Simulation summary

At the vdW-DF-cx level, Ba<sub>3</sub>MgZn<sub>2</sub>B<sub>3</sub>O<sub>9</sub>F<sub>3</sub> in R3 shows an effective mass of electrons of 0.49 m₀.
According to PBEsol, Li<sub>2</sub>Ga<sub>2</sub>Te<sub>3</sub>Se in Fmm2 has an effective mass of electrons of 0.19 m₀.
At the PBEsol level, Na<sub>4</sub>Sb<sub>4</sub>Se<sub>7</sub>S in R3m shows an effective mass of electrons of 0.17 m₀.
According to GLLB-SC, a freestanding sheet of β-GaS in P6<sub>3</sub>/mmc (4 monolayers) has an effective mass of electrons of 0.53 m₀.
According to r2SCAN, Pb4CdSTe4 in R3m (remark: doubtful) has an effective mass of electrons of 0.16 m₀.
At the revPBE+D3(BJ) level, ordered GaTe<sub>0.5</sub>Se<sub>0.5</sub> in R3m shows an effective mass of electrons of 0.09 m₀.
According to LDA, CdInGaSe<sub>4</sub> in I-4 has an effective mass of electrons of 0.10 m₀.
According to PBE, Li<sub>4</sub>S<sub>3</sub>O in P3m1 has an effective mass of electrons of 0.57 m₀.
According to WC, Li<sub>9</sub>PN<sub>2</sub> in R-3m has an effective mass of electrons of 0.36 m₀.
At the mBJ level, SnAlScPbO6 in No. 146 (remark: doubtful) shows an effective mass of electrons of 1.58 m₀.
According to LDA, a sheet of SnHfO3 in R-3 (2 layers) has an effective mass of electrons of 0.92 m₀.
According to PBE, Sc3Al2N5 in C2/m has an effective mass of electrons of 0.34 m₀.
At the LDA level, Cd<sub>2</sub>SiGeAs<sub>4</sub> in I-4 (remark: doubtful: the gap is so narrow that the bands may be inverted) shows an effective mass of electrons of 0.02 m₀.
At the r2SCAN level, Li<sub>2</sub>AlGaO<sub>4</sub> in Pc shows an effective mass of electrons of 0.46 m₀.
At the LDA level, r-BN in R3m shows an effective mass of electrons of 0.49 m₀.
At the rev-vdW-DF2 level, GeTiO<sub>3</sub> in R-3 shows an effective mass of electrons of 1.55 m₀.